DFT results

| formula | symmetry | case | theory | remark | result |
|---|---|---|---|---|---|
| AuGeSiP3 | Cm | - | optB88-vdW | - | volume 21 Å³/atom |
| TaMo2N3 | Amm2 | - | vdW-DF2 | - | formation energy -0.5 eV/atom |
| ScNbO4 | C2/m | - | r2SCAN meta-GGA | - | static dielectric constant 21 |
| Lu6WS12 | R-3 | - | r2SCAN meta-GGA | doubtful | electron effective mass 0.84 m_e |
| ordered BaAl1.5In0.5O4 | P3 | - | MACE-MPA-0 (machine-learned potential) | doubtful: the cell and its end members may not have kept one structure | energy of mixing from BaAl2O4 and BaIn2O4 in the P6322 structure 6.144 meV/atom |
| ordered GaSbTe0.5S1.5Se | P1 | - | DFT (PBEsol) | - | lowest optical phonon at the zone centre (negative if imaginary) 37.66 cm⁻¹; mean electronic relative permittivity 9.864; long-wavelength refractive index (mean over directions) 3.141 |
| BaCoCu2O4 | P4/mmm | on the lattice of SrCoCu2O4 | DFT (PBEsol) | - | calculated band gap 0.0 eV |
| KCuCl2 | I-42d | -0.75% biaxial strain in the (001) plane | PBEsol+D3(BJ) | - | calculated smallest direct gap 1.083 eV |
| Ti3Cu | Pm-3n | - | BEEF-vdW | - | formation energy 0.0 eV/atom |
| Ru2IrNi | Pmm2 | - | HSE06 hybrid DFT | doubtful: it includes the strain energy of another functional's geometry | formation energy 0.1 eV/atom |
| PdAg3 | Pm-3m | - | PBEsol+SOC | - | mean Fermi velocity 8.732 10⁵ m/s |
| InGaAl2Sb4 | P-42m | - | WC | - | calculated band gap 0.3 eV |
| Na2MnSnSe4 | I-4 | - | GW (G0W0@r2SCAN) | - | calculated band gap 2.3 eV |
| Mn2GeS4 | I-42m | using the Mn2GeSe4 cell parameters | GW (G0W0@r2SCAN) | - | calculated smallest direct gap 3.453 eV |
| Ag2CdGeS4 | I-42m | -1% uniaxial deformation along [100] | HSE06 hybrid DFT | without LO-TO splitting | highest zone-center phonon 382 cm-1 |
| NbVFe | Imma | +1.2% biaxial strain in the (010) plane | HSE06 hybrid DFT | without LO-TO splitting | highest zone-center phonon 405 cm-1 |